Calculated properties

With r2SCAN meta-GGA, we obtain for the coincidence interface of Si-terminated NiSi2(111) with N-terminated TiN(111) (matched at 7:12 surface cells, rotated by 10.9°, TiN strained by -2.8% and -2.8%) (remark: not checked against measurements; an idealized interface; a lower structure may exist) a work of separation for cohesive failure in the NiSi$_{2}$, leaving its interfacial layer bonded to the other side of 2.46 J m⁻².